DFT results

Calculations on ZrNb3Al2C2 (Cm) with r2SCAN yield an area-weighted mean surface energy from the Wulff construction of 2.23 J/m^2, a flatness of the equilibrium crystal shape of 1.02, an elongation of the equilibrium crystal shape of 1.06, a sphericity of the equilibrium crystal shape of 0.93 and a formation energy E_f of 5 nm NPs of -0.388 eV/atom.

Calculations on Hf2TiN (P6_3/mmc, No. 194) with r2SCAN yield an area-weighted mean surface energy from the Wulff construction of 2.02 J/m^2, a Wulff area fraction of the main facet family of 37 %, a flatness of the equilibrium crystal shape of 1, an elongation of the equilibrium crystal shape of 1.1, a sphericity of the equilibrium crystal shape of 0.95 and a formation energy E_f of 5 nm NPs of -0.682 eV/atom.

With r2SCAN, we obtain for ScTi2PtN (Cmcm, No. 63) an area-weighted mean surface energy from the Wulff construction of 1.86 J/m^2, a Wulff area fraction of the main facet family of 36 %, a flatness of the equilibrium crystal shape of 1.084, an elongation of the equilibrium crystal shape of 1.01, a sphericity of the equilibrium crystal shape of 0.94 and a formation energy E_f of 5 nm NPs of -1.076 eV/atom.

Calculations on sphalerite ZnTe with r2SCAN+rVV10 yield an area-weighted mean surface energy from the Wulff construction of 0.443 J/m^2, a Wulff area fraction of the main facet family of 98 %, a flatness of the equilibrium crystal shape of 1, an elongation of the equilibrium crystal shape of 1, a sphericity of the equilibrium crystal shape of 0.91 and a formation energy E_f of 5 nm NPs of -0.430 eV/atom. When it is measured, the surface energy is 0.56 J/m² ((110) face, fracture energy, fracture experiments).

Calculations on MnFe3Al4 (I4/mmm, No. 139) with r2SCAN yield an area-weighted mean surface energy from the Wulff construction of 1.783 J/m^2, a Wulff area fraction of the main facet family of 47 %, a flatness of the equilibrium crystal shape of 1.05, an elongation of the equilibrium crystal shape of 1, a sphericity of the equilibrium crystal shape of 0.95 and a formation energy E_f of 5 nm NPs of -0.025 eV/atom.

Calculations on ZrTaBe4 (F-43m, No. 216) with r2SCAN yield an area-weighted mean surface energy from the Wulff construction of 2.22 J/m^2, a flatness of the equilibrium crystal shape of 1, an elongation of the equilibrium crystal shape of 1, a sphericity of the equilibrium crystal shape of 0.97 and a formation energy E_f of 5 nm NPs of 0.091 eV/atom.

With r2SCAN, we obtain for Ti3Co4Cu (P4/mmm, No. 123) an area-weighted mean surface energy from the Wulff construction of 2.40 J/m^2, a Wulff area fraction of the main facet family of 40 %, a flatness of the equilibrium crystal shape of 1.09, an elongation of the equilibrium crystal shape of 1, a sphericity of the equilibrium crystal shape of 0.95 and a formation energy E_f of 5 nm NPs of -0.032 eV/atom.

With r2SCAN+rVV10, we obtain for PdInSb (F-43m) an area-weighted mean surface energy from the Wulff construction of 0.821 J/m^2, a Wulff area fraction of the main facet family of 37 %, a flatness of the equilibrium crystal shape of 1, an elongation of the equilibrium crystal shape of 1, a sphericity of the equilibrium crystal shape of 0.97 and a formation energy E_f of 5 nm NPs of -0.257 eV/atom.

With r2SCAN, we obtain for K2Sc3Te6 (C2/m, No. 12) an area-weighted mean surface energy from the Wulff construction of 0.32 J/m^2, a Wulff area fraction of the main facet family of 25 %, a flatness of the equilibrium crystal shape of 1.15, an elongation of the equilibrium crystal shape of 1.08, a sphericity of the equilibrium crystal shape of 0.92 and a formation energy E_f of 5 nm NPs of -1.297 eV/atom.

With r2SCAN+rVV10, we obtain for VWSe4 (Pmmn, No. 59) an area-weighted mean surface energy from the Wulff construction of 0.43 J/m^2, a Wulff area fraction of the main facet family of 67 %, a flatness of the equilibrium crystal shape of 4.34, an elongation of the equilibrium crystal shape of 1.03, a sphericity of the equilibrium crystal shape of 0.66 and a formation energy E_f of 5 nm NPs of -0.600 eV/atom.

With r2SCAN, we obtain for HfZr2C2 (C2/m) an area-weighted mean surface energy from the Wulff construction of 2.03 J/m^2, a Wulff area fraction of the main facet family of 55 %, a flatness of the equilibrium crystal shape of 1.02, an elongation of the equilibrium crystal shape of 1.04, a sphericity of the equilibrium crystal shape of 0.86 and a formation energy E_f of 5 nm NPs of -0.623 eV/atom.

Calculations on Ti3PtN (Cmcm, No. 63) with r2SCAN yield an area-weighted mean surface energy from the Wulff construction of 2.148 J/m^2, a Wulff area fraction of the main facet family of 41 %, a flatness of the equilibrium crystal shape of 1.04, an elongation of the equilibrium crystal shape of 1.05, a sphericity of the equilibrium crystal shape of 0.93 and a formation energy E_f of 5 nm NPs of -1.082 eV/atom.